DFT results

With B3LYP-D4/C-PCM, we obtain for the intermediate in the aqueous cleavage of the Si-O bond of Si(OH)2-O in the ring Si(OH)2O(SiH2O)3 (a cluster model of SiO2) by F⁻ (3 further explicit waters, etchant at 1 mol/L, associative path; at this point: adduct) a Si(central)–O(leaving) bond length of 1.677 angstrom, a d(Si–F) of the new bond of 1.796 angstrom and an angle θ between the newly formed bond and the bond to the leaving group (LG) of 87 °. Calculations on near-interface oxygen vacancy in a-Al$_{2}$O$_{3}$/a-SiO$_{2}$ (4.5 Å into the amorphous SiO2 from interface 2, at a site bonded to 2 Si) with HSE06 (remark: one site in one model; a metastable level; not converged with the cell's size; this method missed its lab check) yield a Fermi level above the amorphous Al$_{2}$O$_{3}$ VBM at which charge states +2 and +1 have equal formation energy of 3.03 eV, a depth of the (+2/+1) defect level below the conduction band edge of amorphous Al$_{2}$O$_{3}$ of 2.41 eV, a Fermi level above the amorphous SiO$_{2}$ VBM at which charge states +2 and +1 have equal formation energy of 3.52 eV and a depth of the (+2/+1) defect level below the conduction band edge of amorphous SiO$_{2}$ of 3.95 eV. Calculations on adsorbed SiHCl$_{3}$ on the hydroxylated (-111) surface of monoclinic ZrO$_{2}$, with 4.5 bridging OH groups per nm² (coverage 0.75 per nm², intact) with rev-vdW-DF2//r2SCAN+rVV10 (remark: not checked against measurements; at best metastable, as a reacted form is lower in r2SCAN+rVV10; a bond of the surface opens) yield an electronic adsorption energy ΔE$_{ads}$, exothermic negative of -1.79 eV. Calculations on the ligand transfer F* + Hhfac → hfac* + HF, which hands hfac to a top Si atom (originally bonded to 3 O and 1 F) on amorphous SiO2 with 4.1 F per nm² (1.45 nm² cell) with transition-state theory on HSE06-D3(BJ)//r2SCAN+rVV10 (remark: r2SCAN+rVV10 missed its lab check on barriers; a lower path may exist; one patch of a glass that a learned potential made) yield a base-10 logarithm of the forward rate per unoccupied site in s⁻¹, from the gas at 1 Torr, 150 °C of -12.6, a base-10 logarithm of the forward rate per unoccupied site in s⁻¹, from the gas at 1 Torr, 250 °C of -10.4, a base-10 logarithm of the forward rate per unoccupied site in s⁻¹, from the gas at 1 Torr, 350 °C of -8.8, a log10 of the surface reaction rate constant in s⁻¹ at 150 °C, from the adsorbed state of -6.2, a log10 of the surface reaction rate constant in s⁻¹ at 250 °C, from the adsorbed state of -2.8 and a log10 of the surface reaction rate constant in s⁻¹ at 350 °C, from the adsorbed state of -0.4. With scalar-relativistic PBE0, we obtain for the Cl–Te pair (neutral atoms, isolated) (lowest electronic state found, relative to the separate atoms) (remark: not checked against measurements) an E$_{int}$ at R = 0.25 Å of 9219.5 eV, an E$_{int}$ at R = 0.3 Å of 6151.1 eV, an E$_{int}$ at R = 0.35 Å of 4166.2 eV, an E$_{int}$ at R = 0.4 Å of 2925.5 eV, an E$_{int}$ at R = 0.45 Å of 2127.1 eV and an E$_{int}$ at R = 0.5 Å of 1594.1 eV. With optB88-vdW//rev-vdW-DF2, we obtain for the bond-breaking step that turns adsorbed NCH$_{2}$CHN into adsorbed NCHCHN plus hydrogen adatom on Al/Ni-terminated NiAl(110) (remark: the same calculation in rev-vdW-DF2 missed its lab check) a reaction barrier measured from the adsorbed reactant of 1.01 eV. Calculations on a free-standing 3.08 nm thick (111) film of Rh (Fm-3m) (14 atomic layers, 300 K, current along [1-21]) with r2SCAN (remark: not checked against measurements; magnetic here, unlike the bulk, perhaps spuriously; functionals differ widely on its moments) yield a ballistic electrical conductance per unit transverse length of 71.2 G₀/nm, a Sharvin conductance per unit area of 1.79 ×10¹⁵ S/m², a ratio of ballistic conductance per cross-sectional area to that of the bulk of 0.777, a σ/σ$_{bulk}$ in the constant relaxation time approximation with τ = τ$_{bulk}$ of 0.652 and a percentage of ballistic conductance carried by majority-spin electrons of 49 %. With scalar-relativistic r2SCAN, we obtain for the Ca–Rb pair (neutral atoms, isolated) (lowest electronic state found) a HOMO energy at 0.6 Å of -2.67 eV, a HOMO energy at 0.7 Å of -2.66 eV, a HOMO energy at 0.8 Å of -2.47 eV, a HOMO energy at 0.9 Å of -3.01 eV, a HOMO energy at 1 Å of -3.80 eV and a HOMO energy at 1.1 Å of -3.28 eV. With r2SCAN-D4//ωB97X-D3(BJ), we obtain for the gas-phase ion-pair formation e⁻ + (SiMe2OMe)2O → CH3Si(O)(CH3)OCH3⁻ + SiMe2(OMe)⁺ + e⁻ (parent molecule: 1,3-dimethoxytetramethyldisiloxane) (remark: not checked against measurements) a thermochemical threshold at 0 K of 8.84 eV. Calculations on the surface reaction CHCHCHCHC_ads → CCHCHCHC_ads + H_ads on single-crystal Co(0001) with optB88-vdW//rev-vdW-DF2 (remark: not checked against measurements) yield a reaction energy with each species adsorbed separately of -0.40 eV. With PBEsol, we obtain for single-layer NbOCl$_{2}$ with the NbOI$_{2}$-type structure (at +4% strain along the metal-oxygen chain axis with the other axis held, relaxed from a polar start) (remark: not checked against measurements) a lattice constant along the metal-oxygen chain axis of 4.023 Å, a lattice constant along the halogen-bridged axis of 6.650 Å, a thickness d (outermost atomic plane to outermost atomic plane) of 3.84 angstrom, a metal dimerization (long minus short metal-metal distance across the halogen bridges) of 0.787 Å, an in-plane P_2D of 242 pC/m and a Z$_{eff}$ per metal atom over its polar displacement of 8.6 e. With PBE0-D3(BJ), we obtain for the gas-phase reaction SiH3(NEt2) → SiH4 + EtN=CHMe (remark: not checked against measurements) a one-step enthalpy of the transition state relative to the reactants at 298 K of 284.5 kJ mol⁻¹ and a S$_{TS}$ − S$_{reactants}$ at 298 K and 1 bar, single step of -7 J/(mol K).